Within r²SCAN, cubic Ta (tantalum) (space group Im3̄m) is found to have a DOS near EF (about ±0.2 eV) of 1.275 states/eV per atom and an avg. Fermi velocity vF of 6.073 10⁵ m/s.